We ran PET-MAD, on a structure that it relaxed and DFT didn't on the (010) surface of Er2MgCo2 (Cmmm) and found that its adsorption energy of atomic hydrogen with the structure optimized and evaluated by a machine-learning potential is -0.90 eV, its adsorption energy of atomic nitrogen with the structure optimized and evaluated by a machine-learning potential is -1.22 eV and its ΔE_ads(H*) − ΔE_ads(N*) (MLFF energies, MLFF-optimised structures) is 0.32 eV.